DFT results

The (Lu_Hf + Nb_Hf) complex in monoclinic hafnium dioxide (charge +1, spin 1/2, about C1 symmetry, nucleus: Hf with 7 O at 2.03 to 2.29 Å, 2.14 Å from the atom with the most spin) was studied in r2SCAN on HSE06 geometries (remark: the isotropic part lacks core polarization), where its A_iso(¹⁷⁷Hf) equals -16.9 MHz and its ¹⁷⁷Hf anisotropic hyperfine parameter b (A∥ = a + 2b) equals -0.66 MHz.